- Al$_{3}$NiZr$_{2}$ (P6$_{3}$/mmc, hexagonal), compare: mixture: PBEsol against the same mixture PBEsol decomposition energy ΔE$_{decomp}$ (compound minus competing-phase mixture) 12 meV atom⁻¹
- AgBa$_{2}$LiP$_{2}$ (P$\bar{6}$m2, hexagonal): HSE net magnetization 0.00 Bohr magnetons per atom
- Mn$_{2}$Ge$_{3}$O$_{8}$ (R$\bar{3}$m, rhombohedral): r2SCAN+U+rVV10 heat of formation -1.97 eV atom⁻¹
- AgRb$_{2}$AsSe$_{4}$ (I$\bar{4}$2m, tetragonal): r2SCAN+rVV10 volume per atom 28.9 Å3/atom
- Pd$_{2}$NpGe$_{2}$ (I4/mmm, tetragonal): GGA-PBE net magnetization 0.00 Bohr magnetons per atom
- CoMnO$_{4}$H (Pm, monoclinic): r2SCAN+U shear modulus G 140 GPa, elastic modulus (E) 339 GPa
- AuLaO (P2$_{1}$3, cubic): r2SCAN+rVV10 net magnetization 0.00 Bohr magnetons per atom
- Bi$_{3}$O$_{2}$Se$_{3}$ (I4/mmm, tetragonal): HSE theoretical bandgap energy 0.89 eV